Al₂Au₂Y in I4/mmm, No. 139 by r2SCAN+SOC -> energy of formation -0.82 eV per atom
Ti3Sn in Pmmn, +2% uniaxial strain along [001] by r2SCAN -> lattice constant a 4.732 Å, lattice constant b 5.684 Å, lattice constant c 5.370 Å, density 6.031 g/cm³, mean distance to the nearest neighbour 2.830 Å, shortest distance from Sn to its first shell of neighbours 2.843 Å [experiment: unstrained Ti3Sn (P63/mmc): density 6 g/cm³]
SbPbF7 in P-1 by HSE06 -> computed band gap 5.52 eV
AlNiCo₂ in P4/mmm, No. 123 by LDA -> net moment 0.61 μB per atom
Cd₄Hg₂S₃Se₃ in P3m1, No. 156, under biaxial strain of +1.6% in the (0001) plane, other dimensions fixed by GW (G0W0 from r2SCAN) -> computed band gap 0.74 eV
CaRhSe3 in Cmcm by SevenNet-l3i5 (machine-learned potential) -> bulk modulus 57 GPa
Rb2CuPo2 in Ibam, +0.5% biaxial strain in the (001) plane by r2SCAN -> lattice constant a 7.654 Å, lattice constant b 14.98 Å, lattice constant c 7.091 Å, density 5.331 g/cm³, mean distance to the nearest neighbour 3.091 Å, shortest distance from Po to its first shell of neighbours 2.714 Å
coesite (silica), under biaxial strain of +2% in the (100) plane by SevenNet-0 (machine-learned potential) -> energy relative to the unstrained cell 5.911 meV/atom, mean in-plane stress, positive in tension 4.028 GPa